Calculated properties

crystal  system  functional  remark  result
4H-SiC  interstitial iron, 4H polytype, charge +1, spin 3/2, about C3v symmetry, nucleus: Fe with 6 C at 2.08 to 2.37 Å and 6 Si at 2.15 to 2.48 Å, part of the defect and with the most spin  r2SCAN on HSE06 geometries  -  Voronoi spin population of the atom 2.482 electrons
Si  interstitial technetium, charge -1, spin 1, about Td symmetry, nucleus: Si with 4 Si at 2.35 to 2.36 Å, 5.93 Å from the atom with the most spin, mean of 12 alike  HSE06  sensitive to the k-mesh  Voronoi spin population of the atom 0.009 electrons; s-projected spin magnetization within the atom's PAW sphere 0.001 electrons; PAW-sphere p spin population of the atom 0.002 electrons